When the reaction N-H* + AlMe3 → N-AlMe2* + CH4 (first ligand exchange) on NH-terminated TiN(111) with NH at every N site of the next layer (periodic surface cell, 0.93 nm²) is calculated with r2SCAN+rVV10, the TS distance between the H and C atoms that become bonded is 1.51 Å, the TS distance between the Al and N atoms that become bonded is 1.95 Å, the TS bond length of the N–H bond that is cleaved is 1.30 Å, the TS bond length of the Al–C bond that is cleaved is 2.17 Å and the lower bound on the TS imaginary frequency is 1330 1/cm.
We ran r2SCAN+rVV10 on the reaction O-H* + O-InMe2* → (O)2InMe* + CH4 (later ligand exchange; following O-H* + InMe3 → O-InMe2* + CH4; the grafted In is bonded to one O and one OH of the surface) on Si(100)-(2×1), with one OH and one H on each dimer, and every OH on the same side of the row (1.18 nm² cell) and found that its saddle-point distance R(H···C) of the bond formed in the reaction is 1.43 Å, its TS bond length of the scissile O-H bond is 1.23 Å, its TS bond length of the scissile In-C bond is 2.36 Å and its TS imaginary frequency (lower bound) is 1319 1/cm.
We ran r2SCAN+rVV10 on the reaction O-H* + Al(iBu)3 → O-Al(iBu)2* + isobutane (first ligand exchange) on hydroxylated α-Al2O3(0001) with 15.3 bridging OH per nm² (slab area 1.37 nm² per cell) and found that its saddle-point distance R(H···C) of the bond formed in the reaction is 1.59 Å, its saddle-point distance R(Al···O) of the bond formed in the reaction is 1.94 Å, its TS bond length of the scissile O-H bond is 1.11 Å, its TS bond length of the scissile Al-C bond is 2.26 Å and its TS imaginary frequency (lower bound) is 846 1/cm.